compound; space group; case; method; remark; result
MgScPt; Pnma; -; r²SCAN; -; "unit-cell parameter a 6.671 Å; lattice parameter b 4.114 Å; c-axis lattice parameter 8.286 Å; ρ_calc 7.722 g cm⁻³; average nearest-neighbour interatomic distance 2.710 Å; minimum interatomic distance 2.683 Å"
MgLa₃Al₂; P-3m1; -; r²SCAN; -; "unit-cell parameter a 5.461 Å; c-axis lattice parameter 13.39 Å; ρ_calc 4.755 g cm⁻³; average nearest-neighbour interatomic distance 3.285 Å; minimum interatomic distance 3.243 Å"
BaMgAu2; R-3m; -; r²SCAN; -; "unit-cell parameter a 4.716 Å; c-axis lattice parameter 16.80 Å; ρ_calc 8.554 g cm⁻³; average nearest-neighbour interatomic distance 2.941 Å; minimum interatomic distance 2.788 Å"
MnFeCo₂Ni₄; P-4m2; Cu_Mn center, sublattice concentration 1/4; r²SCAN; -; "unit-cell parameter a 3.536 Å; c-axis lattice parameter 7.068 Å; ⟨d⟩ from the doped site to its 12 NNs 2.491 Å; ΔV_atom/V_atom -0.137 %"
NaMoO₂; P-1; vanadium-on-molybdenum substitution (site 2 of 2), sublattice concentration 1/8; GGA-PBEsol; doubtful: the cells may differ in a second way, such as a distortion that only some of them made, so their differences needn't come from the stated change; "unit-cell parameter a 5.798 Å; lattice parameter b 5.803 Å; c-axis lattice parameter 6.664 Å; ⟨d⟩ from the doped site to its 6 NNs 2.079 Å; ΔV_atom/V_atom -0.853 %"
Zn2NBr; Pna21; P substituting for N, 1 in 8; r²SCAN; -; "unit-cell parameter a 6.312 Å; lattice parameter b 7.682 Å; c-axis lattice parameter 6.171 Å; ⟨d⟩ from the doped site to its 4 NNs 2.231 Å; ΔV_atom/V_atom 3.709 %"
La2Ni2O5; C2/c; -; r²SCAN; -; "unit-cell parameter a 7.826 Å; lattice parameter b 7.758 Å; c-axis lattice parameter 7.489 Å"
Cr₃N; P312; -; r²SCAN; -; "unit-cell parameter a 4.633 Å; c-axis lattice parameter 4.304 Å"
α-diniobium carbide; Pnma; Cr_Nb center (site 2 of 2), sublattice concentration 1/16; GGA-PBEsol; -; "unit-cell parameter a 10.78 Å; lattice parameter b 3.059 Å; c-axis lattice parameter 4.918 Å; ⟨d⟩ from the doped site to its 3 NNs 2.044 Å; ΔV_atom/V_atom -1.875 %"
MnBiS2Br; C2/m; In substituting for Mn (next to 4 Br and 2 S), 1 in 6; r²SCAN; not the ground state; "unit-cell parameter a 12.72 Å; lattice parameter b 3.969 Å; c-axis lattice parameter 9.651 Å; ⟨d⟩ from the doped site to its 6 NNs 2.811 Å; ΔV_atom/V_atom 2.068 %"
BaSrTiSe₄; P2₁/m; Nb_Ti center, sublattice concentration 1/4; r²SCAN; -; "unit-cell parameter a 7.166 Å; lattice parameter b 7.094 Å; c-axis lattice parameter 8.947 Å; ⟨d⟩ from the doped site to its 4 NNs 2.446 Å; ΔV_atom/V_atom 0.745 %"
MgV₂Cl₆; C2/m; -; r2SCAN+D3(BJ); not the ground state; "unit-cell parameter a 13.09 Å; lattice parameter b 3.618 Å; c-axis lattice parameter 8.500 Å"
α-lead(II) oxide; -; Ni_Pb center, sublattice concentration 1/16; r2SCAN+rVV10; -; "unit-cell parameter a 3.954 Å; c-axis lattice parameter 5.020 Å; ⟨d⟩ from the doped site to its 4 NNs 1.871 Å; ΔV_atom/V_atom -1.322 %"
Pb₂TiSnO₆; R3; In_Pb center (site 2 of 2), sublattice concentration 1/8; r²SCAN; -; "unit-cell parameter a 5.356 Å; c-axis lattice parameter 19.61 Å"
BaBF₅; Pmn2₁; Al_B center, sublattice concentration 1/4; HSE; -; "unit-cell parameter a 5.079 Å; lattice parameter b 8.794 Å; c-axis lattice parameter 4.509 Å; ⟨d⟩ from the doped site to its 4 NNs 1.673 Å; ΔV_atom/V_atom 3.170 %"
ordered ZnS₀.₂₅Te₀.₇₅; P3m1; Au_Zn center (site 4 of 4), sublattice concentration 1/16; r²SCAN; -; "unit-cell parameter a 4.186 Å; c-axis lattice parameter 13.88 Å; ⟨d⟩ from the doped site to its 4 NNs 2.681 Å; ΔV_atom/V_atom 0.171 %"